Computed values

When a Ta_Hf-Nᵢ pair in monoclinic hafnium dioxide (charge-state-specific ground-state geometry) is calculated with r2SCAN (remark: the pair may not be bound; the supercell may bias an open shell's anisotropy; not checked against measurements), the strain derivative of the defect formation energy, dE_f/dε, for biaxial tension in the (001) plane, q = +3, EF at the VBM is -28 meV/% and the strain sensitivity of the charged-state formation energy at the VBM, q = +3, uniaxial tensile stress along [100], signed per unit tensile strain is 70 meV/%. When interstitial H in amorphous SnO2 is calculated with DD-PBE0 (remark: a learned potential made the glass; the activation energy is too high, to judge by measurements on In-Ga-Zn oxides), the σEm,LR over samples, from the deepest site, q = +1 is 0.19 eV. We ran HSE06 on the Auᵢ defect in 4H-carborundum (4H phase, +2 charge state, spin-1/2 state, near-Cs symmetry) and found that its total spin-up minus spin-down population of the Au atoms is 0.17 electrons, its total spin-up minus spin-down population of the C atoms is 0.74 electrons and its total spin-up minus spin-down population of the Si atoms is 0.09 electrons. We ran LDA + Kubo-Greenwood on PBEsol geometries on atomic site-swapping disorder in vanadium disilicide (space group P6₂22) (order parameter η = 0.50 (η = 1 ordered, η = 0 random), parallel initial spins, ions fixed, isotropic average, Mott two-current model (channel conductivities added)) (remark: not checked against measurements; spin mixing could raise it; the host has few or slow carriers, so it may be off severalfold; the lattice partly rebuilt itself on relaxing; a cell changed shape, which a film might not allow) and found that its residual (zero-temperature) resistivity is 195 μΩ cm. When substitutional Ta on the Hf site in amorphous Hf₄₁Si₁₁N₄₈ (mean value over the sites sampled) is calculated with RPBE on r2SCAN geometries (remark: not checked against measurements; a learned potential made the glass), the E_sub (vs. bulk Ta and bulk Hf) is 1.31 eV. We ran HSE06 on Al:ZrO₂, monoclinic P21/c, with 12.5% of the cations replaced by Al in a cluster of neighbouring sites and compensating vacancies on 3.12% of the O sites (relaxed lattice, Zr₂₈Al₄O₆₂ simulation cell) (remark: not checked against measurements) and found that its shortest edge length of the pseudo-cubic unit cell is 5.122 Å, its pseudocubic lattice parameter bpc, with apc ≤ bpc ≤ cpc is 5.135 Å and its longest cell edge in the pseudocubic setting is 5.294 Å. We ran r2SCAN on a pair of carbon and nitrogen interstitials in cobalt metal (space group Fm3̄m) (108-atom host supercell) and found that its C–N separation in the most stable configuration found is 3.70 Å. We ran PBEsol (partly with r2SCAN force constants) + T-matrix and Boltzmann transport on the Sb_Zn defect in zincite (zinc(II) oxide) (q = +2, S = 1/2, no electron-phonon scattering, orientational average) (remark: the same calculation in r2SCAN missed its lab check on dopants that give free carriers; the defect's scattering is probably a little low; leaves out scattering by the defect's spin or reorientation) and found that its defect density required to reduce the lattice thermal conductivity by 10% at room temperature is 5e+18 cm^-3 and its defect density required to reduce the lattice thermal conductivity by 50% at room temperature is 8.3e+19 cm^-3.